Computed values

- S₂Se₂SnZr (P2/m, #10), sheet, layer count 1: PBE+rVV10L (remark: doubtful) WF 6.16 eV
- Ge₂W (I4/mmm, #139), neutral missing germanium atom, tungsten-rich, 27 atoms/cell: PET-OMat-S (machine-learned potential) formation energy 1.43 eV
- Mg3Zn2O5 (C2/m), neutral Mg-on-Zn antisite, 30-atom cell, from the pure elements: PBE+D3(BJ) (remark: doubtful: it includes the strain energy of another functional's geometry) formation energy -2.99 eV
- RuRh (R-3m): PBE electronic density of states near the Fermi level (within about 0.2 eV) 1.062 states/eV per atom, average Fermi velocity 5.929 10⁵ m/s
- O₄TaY (P2₁, #4), (100)-oriented surface, d_slab = 15.3 Å: PBE electron affinity 4.01 eV
- AgAuCuSn (P3m1, #156): r2SCAN electronic density of states near the Fermi level (within about 0.2 eV) 0.364 states/eV per atom, average Fermi velocity 9.681 10⁵ m/s
- CdSe₂Zn (R3m, #160), (112̄0)-oriented surface, d_slab = 4.1 Å: PBEsol surface energy σ 0.28 J/m²
- Cs2Se3 (Cmc21), (100) surface, 12.2 Å film: PBEsol electron affinity 3.55 eV
- C₅HfSi₄ (I4̄, #82), nitrogen at the carbon position (next to 4 Si), site fraction 1/20: r2SCAN unit-cell parameter a 7.060 Å, c lattice constant 4.519 Å, mean distance between the dopant and its 4 nearest neighbours 1.936 Å, change in average atomic volume -0.579 %
- 4H-SZn, (101̄0)-oriented surface, d_slab = 16.7 Å: PBE E_vac − E_VBM 5.82 eV; vs measured: SZn (phase not stated): ionisation energy = 7.5 eV (photothreshold)
- chalcopyrite AgGaSe₂: SevenNet-l3i5+D3(BJ) (machine-learned potential) E_form -0.40 eV per atom; vs measured: formation enthalpy = -239.4 kJ/mol, or -0.6203 eV/atom (298 K, EMF)
- HgS₂Zn (P3m1, #156), aluminum at the mercury position (site 3 of 3), site fraction 1/9: PBEsol unit-cell parameter a 3.923 Å, c lattice constant 19.80 Å, mean distance between the dopant and its 4 nearest neighbours 2.268 Å, change in average atomic volume -1.041 %